- YInOS2 in P4/nmm: LAK electron effective mass 0.92 electron masses